HSE06-D3(BJ)//r²SCAN+rVV10 with a ωB97M-V cluster correction gives the reaction Cl* + H* → HCl(g) (recombinative desorption) at the two atoms of one dimer (Ge-Cl and Ge-H) on otherwise H-saturated Ge(001)-2×1 with in-plane strain ε∥ = −1.5% (cell cross-section 2.48 nm² parallel to the surface) (remark: not checked against measurements) an energy change of reaction, final state = separated products of 2.15 eV, a reaction energy to the adsorbed products, before desorption of 1.85 eV and an E_des of the gaseous product of 0.30 eV.
optB88-vdW//rev-vdW-DF2 gives HfHN* → HfN* + H* on the Hf/N-terminated HfN(100) surface (remark: this method puts whole depositions too far uphill; the program warned about an electronic state) a ΔE_rxn (species adsorbed separately) of 0.44 eV.
RPBE//rev-vdW-DF2 predicts that the dissociation of adsorbed Ru(C₂H₅) into adsorbed Ru(CH₃CH) and H on Ru(101̄1) (remark: this method puts whole depositions too far uphill) has a ΔE_rxn (species adsorbed separately) of 0.23 eV.
rev-vdW-DF2//r²SCAN+rVV10 predicts that the reaction O-[C4H12NSi]* + Zr(NMe2)4 → O-Zr(NMe2)3* + [C4H12NSi]NMe2* (Zr(NMe2)4 = tetrakis(dimethylamido)zirconium) at a full inhibitor layer of bis(dimethylamino)dimethylsilane (bound by SiMe2(NMe2)2 + H* → SiC4H12N* + C2H7N; 2.3 per nm²), less one molecule per cell, on hydroxylated monoclinic ZrO2(-111), with 4.5 bridging OH per nm² (1.33 nm² cell) (remark: not checked against measurements; other bonds change too) has an energy of the adsorbed products relative to the separated reactants of 0.66 eV.